Calculated properties

optB88-vdW run on orthorhombic Yb2AgRu3Si4 (C222) (remark: doubtful: it includes the strain energy of another functional's geometry) finished: energy of mixing from YbRu2Si2 and YbAg2Si2 in the I4/mmm structure = 28.70 meV/atom